Calculated properties

[PBEsol ΔSCF on r2SCAN+rVV10 geometries] a-HfO2 (6.7 OH/nm²), surface Hf atom (bonded to 6 O, and to Cl of the adsorbate; 3.1 Å below the adsorbate-free surface's top heavy atom) beside intact adsorbed GeCl4, surface concentration Γ = 0.84 nm⁻² (remark: its lab check passed, but had no case like this; one small patch, and a learned potential made the glass; its calibration, in a metal, may not carry over; at best metastable, as a reacted form is lower; less sure for a transition metal in a compound): EB(Hf 4f7/2) (adsorbate-free surface E_vac = 0, calibrated to one experimental line) = 20.69 eV